DFT results

Q: What does PBEsol give for Nb₃Co₂NiSi₃ (space group P3m1, no. 156)?
A: The cell volume per atom is 14.9 Å³ per atom.

Q: What does HSE06 give for ScSbLa₂O₆ (space group R3, no. 146)?
A: The calculated smallest direct gap is 3.694 eV.

Task: estimate the r2SCAN+D3(BJ) result for thortveitite-type indium germanate.
Answer: conduction-band effective mass 0.26 m0

Task: estimate the r2SCAN+rVV10 result for W₂Mo₂Se₃Te₅ (space group P3m1, no. 156) ((0001) biaxial strain, ε = -1.5%) (remark: doubtful).
Answer: harmonic average of the effective mass of holes over crystal directions 0.750 m0

Q: What does HSE06 give for Sr2SnO4 (space group P21/c)?
A: The density is 5.123 g cm⁻³, the nearest-neighbor distance averaged over all atoms is 2.096 Å, the a is 6.120 Å, the b-axis lattice constant is 7.468 Å, the c lattice constant is 11.25 Å and the β angle of the conventional unit cell is 115.5 °.

Task: estimate the MS-PBEl result for Cu2Ag (space group P63/mmc).
Answer: density of states N(E) averaged over approximately E_F ± 0.2 eV 0.259 states/eV per atom

Task: estimate the PBEsol result for Pt₁₀FeNi (space group P2/m, no. 10) (remark: not the ground state).
Answer: E_f -0.01 eV/atom

Task: estimate the SevenNet-l3i5 (machine-learned potential) result for MgMn₂Pt₉ (space group P4/mmm, no. 123).
Answer: single-crystal elastic constant C44 97.79 GPa, ν_VRH 0.337, polycrystalline longitudinal elastic wave velocity v_l 4.276 km/s, polycrystalline shear wave velocity 2.119 km/s and Debye characteristic temperature from elastic data 284.9 K

Task: estimate the HSE06 result for NiAs-type zirconium monotelluride (space group P6₃/mmc, no. 194).
Answer: E_f -1.01 eV/atom

Q: What does PBEsol give for HgCu5 (space group P-62m)?
A: The lowest optical phonon frequency at Γ (imaginary shown as negative) is 97.67 1/cm.

In experiments on Sb2Se3 (Pnma), the refractive index is 4.939 (at 800 nm, crystalline state, ellipsometry).
Task: estimate the mBEEF result for orthorhombic antimony selenide.
Answer: energy at which optical absorption first reaches 10 per micrometre 1.471 eV, reflectance (589 nm) 49.60 %, refractive index at 589 nm 5.116, extinction coefficient at 589 nm 1.788, refractive index at 193 nm 1.028 and extinction coefficient at 193 nm 1.669

Q: What does SCAN+rVV10 give for ordered Sn₀.₁₈₇₅Ge₀.₇₅Si₀.₀₆₂₅ (space group P3m1, no. 156)?
A: The cell volume per atom is 24.5 Å³ per atom.